Formula & Case & Method & Remark & Result \\
\hline
(O₂)_i in a-GaZnO (Ga:Zn = 1:2) & averaged over sites lining the voids & DFT (r2SCAN) & a learned potential made the glass; not checked against measurements, and a related check on crystals missed & correlation energy U 0.03 eV \\
near-interface N_O in an a-Al₂O₃/a-InGaZn₄O₇ stack & site in the amorphous InGaZn₄O₇ film, 1.0 Å off interface 1, bonds to 1 aluminum, 2 gallium and 1 zinc & HISS & one site in one model; includes a wider rearrangement of the stack; not converged with the cell's size; the same calculation in HSE06 missed its lab check & effective correlation energy U (negative for negative-U behavior), charge state +3 0.09 eV \\
V on Si's site near the interface of SiO2 on the polar faces of 4H-SiC & 1.3 Å into the 4H-SiC from interface 2, the C face, (000-1), of 4H-SiC against SiO2, at a site bonded to 4 C & HISS & one site in one model & effective correlation energy U (negative for negative-U behavior), charge state 0 1.34 eV \\
Si vacancy near the interface of HfO₂/SiO₂ on Si (110) & 0.6 Å into the Si from interface 4, the lower (110) face of Si against SiO2, at a site bonded to 1 O + 3 Si & hybrid DFT (HSE06) & one site in one model; the defect moves or rebonds away from this site; includes a wider rearrangement of the stack; not converged with the cell's size; this method missed its lab check & effective correlation energy U (negative for negative-U behavior), charge state +1 -0.70 eV; effective correlation energy U (negative for negative-U behavior), charge state 0 2.24 eV; effective correlation energy U (negative for negative-U behavior), charge state -1 -0.72 eV \\
N on O's site near the interface of amorphous Al2O3 on amorphous InGa3Zn2O8 & 1.2 Å into the amorphous Al2O3 from interface 1, at a site bonded to 2 Al + 1 Ga & HISS & one site in one model; includes a wider rearrangement of the stack; not converged with the cell's size; the same calculation in HSE06 missed its lab check & effective correlation energy U (negative for negative-U behavior), charge state +2 0.29 eV \\
interstitial H atom in the vicinity of the a-Y₂O₃/a-SiO₂ interface & within amorphous Y₂O₃, 3.7 Å off interface 1, attached to 1 O in charge state q = +1, to 3 Y in charge state q = -1 & HISS & one site in one model; includes a wider rearrangement of the stack; the H stays a proton, with its electrons on the stack's own atoms; its depth differs with its charge; the same calculation in HSE06 missed its lab check & effective correlation energy U (negative for negative-U behavior), charge state 0 -2.99 eV \\
O vacancy close to the GaAs(110)/HfO₂ interface & 0.0 Å into the GaAs from interface 1, the upper (110) face of GaAs against HfO₂, site bonded to 1 Ga + 1 Hf & HISS & one site in one model; the same calculation in HSE06 missed its lab check & effective correlation energy U (negative for negative-U behavior), charge state +1 -0.16 eV; effective correlation energy U (negative for negative-U behavior), charge state 0 1.41 eV; effective correlation energy U (negative for negative-U behavior), charge state -1 0.00 eV \\
Al vacancy in the interfacial region of pseudomorphic Al₀.₅Ga₀.₅N on GaN(0001) & Ga-polar (0001) GaN/Al₀.₅Ga₀.₅N interface 1, 4.1 Å into the Al₀.₅Ga₀.₅N, site with 4 N bonds & HISS & one site in one model; a broken-symmetry spin state; the same calculation in HSE06 missed its lab check & effective correlation energy U (negative for negative-U behavior), charge state 0 0.24 eV \\
interstitial O near the interface of amorphous HfO2 on amorphous In2O3 & 3.0 Å into the amorphous HfO2 from interface 2, bonded to 3 Hf + 1 O at charge 0, bonded to 3 Hf at charge -2 & HISS & one site in one model; the same calculation in HSE06 missed its lab check & effective correlation energy U (negative for negative-U behavior), charge state -1 -1.08 eV \\
Si vacancy near the interface of an Al₂O₃ layer on 4H-SiC(0001) & depth 5.9 Å in 4H-SiC from interface 1, Si-face (0001) 4H-SiC/Al₂O₃, 4-fold C-coordinated site & hybrid DFT (HSE06) & one site in one model; the defect moves or rebonds away from this site; this method missed its lab check & effective correlation energy U (negative for negative-U behavior), charge state +1 0.69 eV; effective correlation energy U (negative for negative-U behavior), charge state 0 0.03 eV; effective correlation energy U (negative for negative-U behavior), charge state -1 0.33 eV \\
interstitial O atom in the vicinity of the a-Al₂O₃/a-InGaZnO₄ interface & 0.5 Å from interface 2 on the a-InGaZnO₄ side, q = +2: 1 O + 1 Zn neighbours, q = -2: 1 Al + 2 In + 1 Zn neighbours & hybrid DFT (HSE06) & one site in one model; includes a wider rearrangement of the stack; not converged with the cell's size; its depth differs with its charge; this method missed its lab check & effective correlation energy U (negative for negative-U behavior), charge state -1 -0.83 eV \\
S on O's site near the interface of amorphous HfO2 on monolayer MoS2 & 1.4 Å into the amorphous HfO2 from interface 2, at a site bonded to 4 Hf & TASK & one site in one model; includes a wider rearrangement of the stack; not converged with the cell's size; the same calculation in HSE06 missed its lab check & effective correlation energy U (negative for negative-U behavior), charge state +1 -1.22 eV \\
interstitial O atom in the vicinity of the a-HfO₂/a-SiO₂ interface & within amorphous SiO₂, 4.0 Å off interface 1, attached to 2 O in charge state q = +2, to 3 Hf in charge state q = -2 & HISS & one site in one model; the defect moves or rebonds away from this site; its depth differs with its charge; the same calculation in HSE06 missed its lab check & effective correlation energy U (negative for negative-U behavior), charge state +1 0.54 eV; effective correlation energy U (negative for negative-U behavior), charge state 0 0.93 eV \\
interstitial O in the near-interface region of the Al₂O₃/Al₀.₂₅Ga₀.₇₅N(0001) system & 0.9 Å into the amorphous Al2O3 from interface 1, the Ga face, (0001), of Al0.25Ga0.75N against Al2O3, bonded to 3 Al at charge +1, bonded to 3 Al at charge -2 & DFT (r2SCAN) & one site in one model; the defect moves or rebonds away from this site; its depth differs with its charge; the same calculation in HSE06 missed its lab check & effective correlation energy U (negative for negative-U behavior), charge state 0 0.98 eV \\
interstitial In atom in the vicinity of the a-HfO₂/a-InGaZn₄O₇ interface & 6.0 Å into the amorphous HfO2 from interface 1, bonded to 6 O at charge +3, bonded to 1 Hf + 3 O at charge +1 & HISS & one site in one model; not converged with the cell's size; the same calculation in HSE06 missed its lab check & effective correlation energy U (negative for negative-U behavior), charge state +2 -0.62 eV \\
interstitial O atom in the vicinity of the a-HfO₂/a-In₃GaZn₂O₈ interface & d = 4.3 Å from interface 2 (a-In₃GaZn₂O₈ side), In_1O_2 neighbour shell at q = +2, In_3Zn_1 at q = -2 & hybrid DFT (HSE06) & one site in one model; includes a wider rearrangement of the stack; not converged with the cell's size; this method missed its lab check & effective correlation energy U (negative for negative-U behavior), charge state -1 -0.94 eV \\
near-interface N_O in an a-SiO₂/a-InGaZnO₄ stack & 1.3 Å from interface 1 in a-InGaZnO₄, coordinated by 1 Ga and 2 In & TASK & one site in one model; includes a wider rearrangement of the stack; not converged with the cell's size; the same calculation in HSE06 missed its lab check & effective correlation energy U (negative for negative-U behavior), charge state +2 -0.39 eV; effective correlation energy U (negative for negative-U behavior), charge state +1 -0.74 eV \\
O vacancy near the interface of monoclinic ZrO₂(001) on amorphous SiO₂ & site bonded to 2 Zr atoms, 0.8 Å on the monoclinic ZrO₂ side of interface 2 & hybrid DFT (HSE06) & one site in one model; this method missed its lab check & effective correlation energy U (negative for negative-U behavior), charge state +1 0.60 eV; effective correlation energy U (negative for negative-U behavior), charge state 0 0.69 eV \\
an N dangling bond (backed by two Si) near the interface of Si3N4 on GaN(1-100) & 1.5 Å into the amorphous Si3N4 from interface 1 & HISS & one site in one model; the same calculation in HSE06 missed its lab check & effective correlation energy U (negative for negative-U behavior), charge state 0 0.83 eV \\
Ga vacancy near the Si₃N₄/Al₀.₂₅Ga₀.₇₅N interface, polar faces & 3.2 Å deep in Al₀.₂₅Ga₀.₇₅N, measured from interface 1 (metal-polar (0001) face of Al₀.₂₅Ga₀.₇₅N against Si₃N₄), 4 N neighbours & HISS & one site in one model; the defect moves or rebonds away from this site; includes a wider rearrangement of the stack; a broken-symmetry spin state; the same calculation in HSE06 missed its lab check & effective correlation energy U (negative for negative-U behavior), charge state +2 -1.04 eV; effective correlation energy U (negative for negative-U behavior), charge state +1 0.92 eV \\
a Si vacancy near the interface of Si2N2O on Si(001) & 9.0 Å into the Si from interface 2, at a site bonded to 4 Si & DFT (r2SCAN) & one site in one model; a nearby site is lower; a lower state of another sort isn't counted; a broken-symmetry spin state; the same calculation in HSE06 missed its lab check & effective correlation energy U (negative for negative-U behavior), charge state +1 0.19 eV \\
Sn replacing Si near the interface of Si₄O₅N₂ on Si(001) & 1.2 Å from interface 2 in a-Si₄O₅N₂, coordinated by 1 N and 3 O & HISS & one site in one model; includes a wider rearrangement of the stack; the same calculation in HSE06 missed its lab check & effective correlation energy U (negative for negative-U behavior), charge state -1 -2.36 eV \\
As_In near the HfO₂/In-terminated InAs(001) interface & 0.9 Å deep in InAs from its bottom cation-terminated (001) interface with HfO₂ (interface 2), site with 2 As and 2 O nearest neighbors & hybrid DFT (HSE06) & one site in one model; this method missed its lab check & effective correlation energy U (negative for negative-U behavior), charge state +1 -0.26 eV \\
Si vacancy near the interface of nitrided SiO2 on Si0.75Ge0.25(110) strained to Si & 8.5 Å into Si₀.₇₅Ge₀.₂₅ from interface 1, local environment 3 Ge + 1 Si & hybrid DFT (HSE06) & one site in one model; this method missed its lab check & effective correlation energy U (negative for negative-U behavior), charge state +1 0.11 eV; effective correlation energy U (negative for negative-U behavior), charge state 0 0.65 eV; effective correlation energy U (negative for negative-U behavior), charge state -1 0.28 eV; effective correlation energy U (negative for negative-U behavior), charge state -2 0.34 eV \\
O interstitial in the interfacial region of amorphous Al₂O₃ on the (2̄01) surface of β-Ga₂O₃ & 0.7 Å into the β-Ga2O3 from interface 1, bonded to 3 Ga at charge +1, bonded to 3 Ga at charge -2 & TASK & one site in one model; the defect moves or rebonds away from this site; its depth differs with its charge; the same calculation in HSE06 missed its lab check & effective correlation energy U (negative for negative-U behavior), charge state 0 2.06 eV \\
O vacancy near the interface of SiO₂ on the polar faces of Al₀.₂₅Ga₀.₇₅N & 1.4 Å on the a-SiO₂ side of interface 1, Al₀.₂₅Ga₀.₇₅N(0001) metal face, at a site bonded to 1 Ga + 2 Si & HISS & one site in one model; includes a wider rearrangement of the stack; not converged with the cell's size; the same calculation in HSE06 missed its lab check & effective correlation energy U (negative for negative-U behavior), charge state -1 -0.77 eV \\
Ga vacancy near the interface of coherently strained In₀.₅Ga₀.₅As on InP(001) & depth 5.2 Å in In₀.₅Ga₀.₅As from interface 1, 4 As nearest neighbours & hybrid DFT (HSE06) & one site in one model; the defect moves or rebonds away from this site; not converged with the cell's size; this method missed its lab check & effective correlation energy U (negative for negative-U behavior), charge state +2 -0.67 eV; effective correlation energy U (negative for negative-U behavior), charge state +1 1.44 eV \\